Within optB88-vdW, TaN (P63/mmc) is found to have a DOS within ~0.2 eV of EF of 0.264 states/eV per atom.

Within DFT (r2SCAN), Nb3Cu (#221) is found to have a DOS within ~0.2 eV of EF of 1.228 states/eV per atom and an average Fermi velocity of 3.804 10⁵ m/s.

Within DFT (r2SCAN), MgNb3 (#223) (+2% isotropic strain within the (001) plane) is found to have a DOS within ~0.2 eV of EF of 1.147 states/eV per atom.

LuRu3B2 (#191) (under biaxial strain of +3% in the (0001) plane, other dimensions fixed) was studied in DFT (PBEsol), where its DOS within ~0.2 eV of EF equals 0.669 states/eV per atom, its E_strained − E_unstrained equals 36.17 meV atom⁻¹ and its average of the two in-plane principal stresses (tension taken as positive) equals 14.84 GPa.